Computed values

- monoclinic ordered Zr₀.₅Ti₀.₅Zn₅ [C2/m, no. 12]: r²SCAN+D3(BJ)-ATM calculated band gap 0.00 eV
- trigonal ordered Cd₀.₂₅Zn₀.₇₅Se₀.₇₅Te₀.₂₅ [P3m1, no. 156]: HSE06 calculated band gap 0.72 eV
- monoclinic Cu₂TiSe₃ [C2/m, no. 12]: HSE06 calculated band gap 0.89 eV
- 27R-carborundum [R3m, no. 160], uniaxial strain ∥ [0001]: -2%: EV93 calculated band gap 2.09 eV [measured: unstrained SiC (2H, P63mc): band gap = 3.33 eV (indirect)]
- Sc3InGaN5 [Imm2]: TASK calculated band gap 2.02 eV
- hexagonal Ta₄Ru₃ [P6/mmm, no. 191]: HSE06 calculated band gap 0.00 eV
- monoclinic Si₅C [Cm, no. 8]: HSE06 calculated band gap 0.00 eV
- rhombohedral GeBiTe₃ [R-3, no. 148], in the GeSbTe₃ lattice: HSE12s calculated band gap 0.47 eV
- tetragonal MgAu₂S₄ [I4₁/a, no. 88]: r²SCAN50 calculated band gap 3.50 eV
- tetragonal ZrHfZn [I4mm, no. 107]: HSE06 calculated band gap 0.00 eV
- trigonal NaLiSnF₆ [P312, no. 149]: DD-r²SCANH calculated band gap 11.80 eV
- orthorhombic Ca₂GaGe [Amm2, no. 38]: r2SCAN calculated band gap 0.00 eV